Computed values

formula	symmetry	case	functional	interatomic distance of the most elongated Ga-As neighbor pair at 12.5% strain in tension [Å]	interatomic distance of the most elongated Ga-As neighbor pair at 15% strain in tension [Å]	interatomic distance of the most elongated Ga-As neighbor pair at 16.2% strain in tension [Å]	interatomic distance of the most elongated Ga-As neighbor pair at 16.9% strain in tension [Å]	interatomic distance of the most elongated Ga-As neighbor pair at 17.5% strain in tension [Å]
gallium monoarsenide (GaAs)	F-43m, #216	ordered alloy with Al substituting for 1 of 4 Ga atoms, cell formula Ga3AlAs4, SG P-43m, charge 0, tensile axis [111], other σ_ij = 0	r2SCAN	2.735	2.827	2.888	2.911	2.956